Simulation summary

With PBE, we obtain for GaInSbAs [R3m] (remark: doubtful: it includes the strain energy of another functional's geometry) an enthalpy of formation of -0.1 eV atom⁻¹.